Simulation summary

When As on Ga's site in zinc-blende GaP in F-43m (charge -1, spin 1/2, about C3v symmetry, nucleus: P with 4 Ga at 2.36 to 2.37 Å, 3.68 Å from the atom with the most spin, mean of 3 alike) is calculated with PBEsol on HSE06 geometries (remark: a mean over unlike nuclei or directions; the isotropic part lacks core polarization; in a test radical the isotropic part was over 25% off the all-electron value), the A_iso(³¹P) is 28.9 MHz and the b(³¹P) (A∥ = a + 2b) is 1.53 MHz.

When C on Si's site next to P on Si's site in 4H-SiC in P63mc (4H polytype, charge 0, spin 1/2, on the quasi-cubic site of Si and the quasi-cubic site of Si, about C1 symmetry, nucleus: P with 4 C at 1.71 to 1.84 Å, part of the defect, 3.53 Å from the atom with the most spin) is calculated with HSE06 (remark: this charge is never the stable one; the isotropic part lacks core polarization), the A_iso(³¹P) is -7.81 MHz and the b(³¹P) (A∥ = a + 2b) is -0.49 MHz.

We ran r2SCAN on HSE06 geometries on an oxygen–hydrogen defect pair (O_P–Hᵢ) in zinc-blende indium(III) phosphide (charge +1, spin 1/2, about C3v symmetry, nucleus: P with 4 In at 2.54 to 2.56 Å, 3.98 Å from the atom with the most spin, mean of 3 alike) (remark: this charge is never the stable one; the isotropic part lacks core polarization) and found that its A_iso(³¹P) is 71.1 MHz and its b(³¹P) (A∥ = a + 2b) is 18.5 MHz.

When a fluorine–phosphorus defect pair (FO–PSi) in sinoite (disilicon dinitride oxide) (charge -1, spin 1/2, about C1 symmetry, nucleus: P with 3 N at 1.74 to 2.13 Å and 1 Si at 2.49 Å, part of the defect and with the most spin) is calculated with PBEsol on HSE06 geometries (remark: this charge is never the stable one; the isotropic part lacks core polarization; in a test radical the isotropic part was over 25% off the all-electron value), the A_iso(³¹P) is 198 MHz and the b(³¹P) (A∥ = a + 2b) is 167 MHz.

We ran PBEsol on HSE06 geometries on a hafnium–phosphorus defect pair (HfSi–PSi) in beta-silicon nitride (charge 0, spin 1/2, about C1 symmetry, nucleus: P with 4 N at 1.57 to 1.67 Å, part of the defect, 3.07 Å from the atom with the most spin) (remark: this charge is never the stable one; the isotropic part lacks core polarization; in a test radical the isotropic part was over 25% off the all-electron value) and found that its A_iso(³¹P) is 308 MHz and its b(³¹P) (A∥ = a + 2b) is 11.6 MHz.

We ran r2SCAN on HSE06 geometries on a phosphorus–phosphorus defect pair (PN–PN) in wurtzite gallium(III) nitride (charge +1, spin 1/2, about Cs symmetry, nucleus: P with 4 Ga at 2.23 to 2.29 Å, part of the defect and with the most spin, mean of 2 alike) (remark: this charge is never the stable one; the isotropic part lacks core polarization) and found that its A_iso(³¹P) is 189 MHz and its b(³¹P) (A∥ = a + 2b) is 111 MHz.

When a phosphorus–hydrogen defect pair (P_Si–Hᵢ) in tetragonal hafnium orthosilicate in I4₁/amd, #141 (charge -1, spin 1/2, about C1 symmetry, nucleus: P with 1 H at 1.40 Å and 4 O at 1.69 to 1.78 Å, part of the defect and with the most spin) is calculated with PBEsol on HSE06 geometries (remark: this charge is never the stable one; the isotropic part lacks core polarization; in a test radical the isotropic part was over 25% off the all-electron value), the A_iso(³¹P) is 2131 MHz and the b(³¹P) (A∥ = a + 2b) is 116 MHz.